Calculated properties

Task: estimate the HSE06 result for Al on Si's site next to Mg on Si's site in α-quartz SiO2 in P3221 (in its lowest form at each charge) (remark: depends on the cell's size; not checked against measurements).
Answer: shift of the defect formation energy on -1.5% hydrostatic volume change, q = -1, Fermi level pinned at the valence band maximum 107 meV, shift of the defect formation energy on +1.5% hydrostatic volume change, q = -1, Fermi level pinned at the valence band maximum -112 meV, strain-induced shift in formation energy under -2% in-plane biaxial strain on (001), q = -1, EF = E_VBM 367 meV, strain-induced shift in formation energy under +2% in-plane biaxial strain on (001), q = -1, EF = E_VBM -413 meV, formation energy at -1% strain under [100] uniaxial stress relative to the unstrained crystal, charge state -1, energetically most favourable orientation, Fermi level at the valence band maximum 35 meV and formation energy at +1% strain under [100] uniaxial stress relative to the unstrained crystal, charge state -1, energetically most favourable orientation, Fermi level at the valence band maximum -143 meV

Q: What does B3LYP-D4/C-PCM give for the first transition state in the aqueous cleavage of the Si-Ge bond of Si(OH)2-Ge on an edge of a ten-atom cage cut from silicon and capped with H, as on a (100) face, with Si elsewhere (a cluster model of SiGe) by HF2⁻ (3 further explicit waters, etchant at 1 mol/L, associative path; at this point: Si-F forms)?
A: The internuclear distance of the scissile Si–Ge bond to the leaving group is 2.448 Å, the absolute value of the imaginary frequency is 143 cm^-1, the r(Si–F, forming) is 2.201 Å and the ∠(forming bond, bond to LG) is 174 deg.

Task: estimate the PBEsol on HSE06 geometries result for Zr_Ga–Ca_Ga in beta-Ga2O3 in C2/m, #12 (charge +1, spin 1/2, on the Ga site with 6 O at a mean 2.00 Å and the Ga site with 6 O at a mean 2.00 Å, about C1 symmetry, nucleus: O with 3 Ga at 1.86 to 1.95 Å, 2.74 Å from the atom with the most spin).
Answer: ¹⁷O isotropic hyperfine coupling constant -5.87 MHz, anisotropic part b of the ¹⁷O hyperfine interaction (A∥ = a_iso + 2b) -11.5 MHz, ¹⁷O quadrupolar coupling constant CQ 5.91 MHz and ∫(ρ↑ − ρ↓) dV over the atom's Voronoi cell 0.071 electrons

Task: estimate the HISS result for the Cd_Zr defect in monoclinic ZrO2 in P21/c, #14 (net spin moment: 0 μB for charge 0, 1 μB for charge -1) (remark: a lower electronic state was found; one charge is never the lowest (negative U); one vibration describes it poorly; from an extrapolated curve; such barriers missed their lab check, and real ones can be far lower).
Answer: classical activation energy for electron capture at charge 0, from the CC diagram 0.04 eV and ΔEb for e⁻ capture (Marcus), initial charge state 0 0.00 eV

Task: estimate the PBEsol result for H_i–O_Se in 2H-WSe2 (2H polytype, at the measured lattice, charge +1, C3v symmetry, local vibrational mode: the 2nd highest of 4, a bend or wag of H across its bond to O, 2-fold degenerate).
Answer: mode frequency (harmonic) 756 cm^-1

Q: What does r²SCAN give for a freestanding [2-1-10]-oriented nanowire, 0.64 nm in diameter, of Re in P63/mmc, #194 (periodic cell containing 6 atoms)?
A: The Fermi-level DOS per atom is 0.946 states/(eV atom).

Task: estimate the r²SCAN result for a freestanding [010]-oriented nanowire, 2.04 nm in diameter, of NiSi in Pnma, #62 (periodic Ni46Si46 cell of 92 atoms, current parallel to the wire, at 300 K) (remark: not checked against measurements).
Answer: ballistic-limit conductance (chemical potential shift Δμ = -0.2 eV) 19.2 G₀, ballistic-limit conductance (chemical potential shift Δμ = -0.1 eV) 18.6 G₀, ballistic-limit conductance (chemical potential shift Δμ = +0.1 eV) 17.9 G₀ and ballistic-limit conductance (chemical potential shift Δμ = +0.2 eV) 17.9 G₀

Q: What does BEEF-vdW on rev-vdW-DF2 geometries give for an ordered monolayer of the phosphonic acid C12H24F3O3P (R-PO(OH)2 → RPO3H* + H*, R = 12,12,12-trifluorododecyl, H* on a surface anion) on clean rutile SnO2 (110) surface (molecules packed at 3.11 per nm², 2 to a cell) (remark: this kind of calculation missed its lab check; sensitive to the slab's thickness; such changes were mostly too negative; a proton has passed between the heads, so the equation gives their average form)?
A: The work function change upon coating (vacuum level shift, no band bending) is -0.69 eV.

Q: What does RPBE//rev-vdW-DF2 give for Ti(N(CH3)2)2Cl2 adsorbed on Al-terminated γ-TiAl(110) precovered with 17.5 Al per nm² (1.37 nm² cell) (remark: the same calculation in rev-vdW-DF2 missed its lab check on clean surfaces)?
A: The ΔE_ads (negative for stable adsorption) is 0.47 eV and the ΔΔE_ads vs. clean surface (positive = weaker binding) is 0.90 eV.

Q: What does PBEsol give for silicon atoms randomly occupying aluminum lattice sites in RhAl in Pm-3m, #221 (2.8 defects per 100 lattice sites, i.e. 6% of the Al sublattice)?
A: The ρ_calc is 8.23 g/cm³ and the ΔV/V0 vs. the defect-free crystal with equal site count (uncertainty ≥ 0.5 percentage points) is 0.0 %.

Task: estimate the r2SCAN+rVV10 result for a freestanding (100)-oriented film of TiO2 in the α-PbO2 structure (Pbcn, 6 cation layers thick) (1 adsorbed H2O per face per 27 Å² surface unit cell, indices based on a 4.5 × 5.5 × 4.9 Å unit cell) (remark: not checked against measurements; these methods wrongly put other TiO2 phases below rutile).
Answer: 0 K formation energy E_f relative to bulk rutile (P42/mnm) and H2O(g) 180.9 meV per cation and total energy of the uncleaved crystal relative to that of bulk rutile (space group P42/mnm) -26.6 meV per cation

Task: estimate the transition-state theory on PBEsol with r2SCAN+rVV10's prefactor result for a single Sn atom adsorbed on Ag(100) (remark: the same calculation in r2SCAN+rVV10 missed its lab check on barriers; the prefactor is assumed, and may be tenfold off).
Answer: exchange rate per path with a surface atom at 25 °C 100 s⁻¹, exchange rate per path with a surface atom at 100 °C 12000 s⁻¹, exchange rate per path with a surface atom at 250 °C 2.9e+06 s⁻¹ and exchange rate per path with a surface atom at 400 °C 6e+07 s⁻¹